Calculated properties

When the reaction Cl(surface) + 1/2 F2(g) → F(surface) + 1/2 Cl2(g) on (2×1)-reconstructed Ge(100) with one Cl on every dimer atom after Cl→F exchange of 0.8 per nm² (1.28 nm² supercell) is calculated with r²SCAN+rVV10 (remark: this method missed its lab check on metals), the mean differential reaction energy over the range from zero to this coverage is -1.51 eV.

We ran HSE06//r²SCAN+rVV10 on the reaction NH2(surface) + HBr(g) → Br(surface) + NH3(g) on GaN (0001) face bearing NH3 on one in four first-layer Ga atoms and NH2 on all the others, once Br has displaced 8.6 NH2/nm² (1.05 nm² supercell) (remark: not checked against measurements; a rebuilt layer, which a real surface needn't reach; the polar slab has an unscreened field) and found that its mean differential reaction energy over the range from zero to this coverage is -0.64 eV.